First-principles data

compound & system & theory & remark & result \\
\hline
hexagonal lanthana & Na_i diffusion, path: the lowest for long-range travel within one plane, charge +1 & PBEsol & not checked against measurements & lowest principal value of the elastic dipole difference, saddle point minus orientation-averaged ground state (positive = expansive) 3.0 eV; intermediate principal value of the saddle-point elastic dipole tensor relative to the orientation-averaged ground state (positive = expansive) 5.6 eV; largest principal value of the saddle-point elastic dipole tensor relative to the orientationally averaged ground-state dipole tensor (positive for lattice expansion) 16.9 eV \\
α-cristobalite SiO2(101) with 4.9 single silanols per nm² & etch step (*O)HfF3 + HF(g) + H2O(g) → *OH + HfF4(g) + H2O(g) (HF breaking the last Hf-O back bond, with H2O as the proton's relay; once the site has reacted with 2 HF; Hf in place of the reacting Si atom; the site also has a dative bond to *OH), 1.63 nm² cell & r²SCAN+rVV10 & this method missed its lab check on barriers; a barrierless path may exist; a higher saddle may lie on the way; the reference surface relaxed to a lower form; the saddle covers only a later part of the step & activation energy relative to the start of the reaction path 0.50 eV; energy of the transition state with respect to the infinitely separated reactants -1.10 eV; overall energy barrier (largest increase from any state to a subsequent one, including desorption) 2.55 eV \\
amorphous Ga-Zn oxide (Ga:Zn = 1:5) & Ga atom (bonded to 4 O; 3.97 Å from the defect) at an O vacancy holding one H (charge -1; as H on metal; the missing O was bonded to 4 Zn; nearest metals Zn at 1.8 Å, Zn at 1.8 Å, Zn at 2.2 Å, Zn at 2.7 Å and Zn at 3.3 Å) & r2SCAN & not checked against measurements; a learned potential made the glass; metals trap two of the electrons, and in HSE06 such forms are almost never as stable as charge +1; without the cell's charged background, about 0.2 eV higher per unit of positive charge; with the core hole its sign may differ & initial-state ΔBE(Ga 1s) vs. the Ga mean in the defect-free film 0.08 eV; initial-state ΔBE(Ga 1s) vs. the same atom without the defect 0.07 eV \\
beta-silicon nitride & pair made of the oxygen interstitial and carbon on the silicon site, charge -1, spin 1/2, about C1 symmetry, nucleus: O with 1 C at 1.22 Å, part of the defect, 4.3 Å from the atom with the most spin & HSE06 & this charge is never the stable one & isotropic ¹⁷O hyperfine constant A_iso 0.07 MHz; ¹⁷O dipolar hyperfine coupling T (A∥ = a_iso + 2T) -0.12 MHz; e²qQ/h for ¹⁷O 9.11 MHz; quadrupolar asymmetry parameter ηQ 0.24; net unpaired spin inside the atomic Voronoi polyhedron 0.000 electrons \\
gas-phase dissociative ionization e⁻ + RuMeF → RuF + CH3⁺ + 2 e⁻ & - & ωB97M-V//ωB97X-D3(BJ) & not checked against measurements; unsure, as CCSD(T) disagrees & thermodynamic threshold (T = 0 K) 12.07 eV \\
surface reaction CHCHCHCHCH(ads) + O(ads) → CHCHCHCCH(ads) + OH(ads) on Cu(111) & - & RPBE//rev-vdW-DF2 & - & activation energy Ea (reference: reactants adsorbed separately) 1.23 eV \\
•Si≡N3 defect near the interface of Si3N4 on polar-face Al0.25Ga0.75N & 1.0 Å into the amorphous Si3N4 from interface 2, the N face, (000-1), of Al0.25Ga0.75N against Si3N4 & r2SCAN & one site in one model; shallow levels aren't counted & stable charge state q at EF = EV (Al0.25Ga0.75N) 1 e; lowest-energy charge state with the Fermi level at the Al0.25Ga0.75N CBM 0.00 e \\
Cu2O(100) with 5.6 bridging OH per nm² (a model of copper's native oxide), carrying the product of Mo(CO)6 → Mo(CO)5* + CO & H2 adsorbed, 1.43 nm² cell, gas at 10 Pa & transition-state theory on rev-vdW-DF2//r²SCAN+rVV10 & not checked against measurements & log10 of the equilibrium fractional coverage by the intact molecule at 250 °C, ignoring reactions -7.0 \\